Computed values

r2SCAN meta-GGA predicts that Na₃LiWO₅ [P1̄] has an atomisation energy per atom including spin-orbit effects of 4.89 eV atom⁻¹.
r2SCAN meta-GGA predicts that CaTaO₂N [Pmc2₁] has an atomisation energy per atom including spin-orbit effects of 6.68 eV atom⁻¹.
r2SCAN meta-GGA gives Ca2Ta2O7 [C2/m] an atomisation energy per atom including spin-orbit effects of 6.82 eV atom⁻¹.
r2SCAN meta-GGA gives WSiO₅ [C2/c] an atomisation energy per atom including spin-orbit effects of 6.33 eV atom⁻¹.
r2SCAN meta-GGA predicts that CaHfS3 [Pnma] has an atomisation energy per atom including spin-orbit effects of 5.42 eV atom⁻¹.
r2SCAN meta-GGA gives Na₂LiIrO₄ [P2/m] an atomisation energy per atom including spin-orbit effects of 4.22 eV atom⁻¹.
r2SCAN meta-GGA gives La2PtO4 [Cmce] an atomisation energy per atom including spin-orbit effects of 6.27 eV atom⁻¹.
r2SCAN meta-GGA predicts that MgTa₂O₆ [Pmn2₁] has an atomisation energy per atom including spin-orbit effects of 6.81 eV atom⁻¹.
r2SCAN meta-GGA gives ordered Hf₀.₅Zr₀.₅O₂ [P2₁/c] an atomisation energy per atom including spin-orbit effects of 7.55 eV atom⁻¹.
r2SCAN meta-GGA predicts that CuWO₄ [P1̄] has an atomisation energy per atom including spin-orbit effects of 5.55 eV atom⁻¹.
r2SCAN meta-GGA predicts that HfS₂ [P2₁/m] has an atomisation energy per atom including spin-orbit effects of 5.68 eV atom⁻¹.
r2SCAN meta-GGA predicts that Ca₃WO₆ [R3̄] has an atomisation energy per atom including spin-orbit effects of 6.15 eV atom⁻¹.
r2SCAN+rVV10 gives WO₂F₂ [Cmcm] an atomisation energy per atom including spin-orbit effects of 5.73 eV atom⁻¹.